First-principles data

When the (10-11) surface of Mo2O3 (space group R-3c) (9.7 Å film) is calculated with r2SCAN meta-GGA, the calculated band gap is 0.00 eV.
When a (101)-oriented surface of Nb₄TiGe₃ (space group I4/mcm) (9.0 Å film) is calculated with HSE06 hybrid DFT, the calculated band gap is 0.00 eV.
When MgI₂ (space group P3m1) is calculated with r2SCAN+D3(BJ), the calculated band gap is 4.06 eV.
We ran HISS on Sn₁₀Ca₃Sr₃ (space group C2) and found that its calculated band gap is 0.00 eV.
When a (100)-oriented surface of RuSrGe₃ (space group I4mm) (13.3 Å film) is calculated with HSE06 hybrid DFT, the calculated band gap is 0.00 eV.
When AlAg₂ (space group Cm) is calculated with DFT (PBEsol), the calculated band gap is 0.00 eV.
We ran optPBE-vdW on the (10-10) surface of Ca3STe2 (space group P63/mmc) (3.7 Å film) and found that its calculated band gap is 0.56 eV.
We ran HSE06 hybrid DFT on a (100)-oriented surface of In₂CuAgTe₄ (space group I-42m) (15.8 Å film) and found that its calculated band gap is 0.81 eV.